{"formula": "clean Si(001)-2×1, with one Sn atom just under the site", "case": "reaction PH3(g) → PH2* + H* (dissociative adsorption) at the two atoms of one dimer (bare Si and bare Si), 2.36 nm² cell", "xc": "rev-vdW-DF2//r²SCAN+rVV10", "remark": "r2SCAN+rVV10 missed its lab check on barriers", "transition-state energy (relative to the separated reactants) [eV]": -0.40, "reverse barrier [eV]": 1.68}
{"formula": "bare Ru(0001)", "case": "reaction [C5H9O2]* + Ru(tmm)(CO)3 → [C5H9O2]Ru(tmm)(CO)2* + CO (Ru(tmm)(CO)3 = tricarbonyl(trimethylenemethane)ruthenium) at a full inhibitor layer of pivalic acid (bound by tBuCOOH → C5H9O2* + ½ H2; 3.8 per nm²), 1.57 nm² cell, gas at 10 Pa", "xc": "transition-state theory on r²SCAN+rVV10", "remark": "not checked against measurements; from a constrained structure, not a true saddle; with estimated vibrations", "log10 of the prefactor of the reaction from the adsorbed state in s⁻¹ (250 °C)": 12.5, "log10 of the rate constant of the reaction from the adsorbed state in s⁻¹ (250 °C)": -21.1}
{"formula": "aqueous [MoF(OH)3(H2O)2]", "case": "distorted octahedral, triplet", "xc": "ωB97M-V/SMD//B3LYP-D4 with no outer waters", "HOMO energy [eV]": -8.380, "LUMO energy (may be a diffuse state) [eV]": 0.506, "continuum solvation energy [kJ/mol]": -191.6, "dipole moment [D]": 14.96}
{"formula": "the reaction CH3CH(CH3)O* → CH3C(CH3)O* + H* on N/Ti-terminated TiN(100)", "xc": "r²SCAN+rVV10//rev-vdW-DF2", "remark": "the same calculation in rev-vdW-DF2 missed its lab check", "activation barrier from the adsorbed reactant [eV]": 1.38}
{"formula": "silicon (amorphous, hydrogenated, 10 at.% H, cell formula H₁₂Si₁₀₈)", "case": "reaction Si-H + H2O → Si-OH + H2 of one molecule with one Si-H bond, at one 1.5 Å bond picked for a low transition state, with the attacked Si bonded to H at 1.50, Si at 2.32, Si at 2.37 and Si at 2.38 Å, and the leaving H to 1 Si", "xc": "r²SCAN+rVV10", "remark": "a learned potential made the glass; some cells of the glass have a lower form", "zero-point correction to the reaction energy (from the free gas and the empty glass, with the by-product removed to the gas) [eV]": -0.15}
{"formula": "vitreous SiO₂", "case": "reaction Si-O + HBr → Si-Br + H-O of one molecule with one Si-O bond, attack on Si bonded to 4 O, cleaving one typical 1.61 Å bond to O that bridges 2 Si at 158°", "xc": "transition-state theory on r²SCAN+rVV10", "remark": "not checked against measurements; a learned potential made the glass; rough, as the saddle's unstable mode wasn't resolved; no tunnelling or back reaction", "log10 of the prefactor in s⁻¹ (including the zero-point term, 900 °C)": 11.4}
{"formula": "nonpolar orthorhombic Pbcn HfO₂ co-doped with 3.12% V on the cation sublattice and 1.56% N on the anion sublattice", "case": "zero stress, one Hf₃₁VO₆₃N special quasirandom structure (SQS)", "xc": "r²SCAN+rVV10", "remark": "not checked against measurements", "energy relative to the polar Pca21 phase [meV per formula unit]": 52.0}
{"formula": "β-ZrSi", "xc": "PBEsol + Boltzmann transport", "remark": "the same calculation in r2SCAN missed its lab check", "phonon-limited resistivity at 295 K (along a) [μΩ cm]": 12.9, "phonon-limited resistivity at 295 K (along b) [μΩ cm]": 12.6, "phonon-limited resistivity at 295 K (along c) [μΩ cm]": 10.1, "phonon-limited resistivity at 295 K (averaged over directions) [μΩ cm]": 11.7}